First-principles data

DFT (PBE) run on silicon dioxide (SiO2) (Ima2, #46), neutral O vacancy (VO) (site 3 of 3), 36-site supercell, μ_Si at the Si-rich limit finished: E_f = 1.02 eV
DFT (PBEsol) run on TiZr2HfO8 (I-42m, #121), neutral Zr vacancy (VZr), 24-atom cell, μi = μi(pure element) (remark: doubtful) finished: E_f = 15.11 eV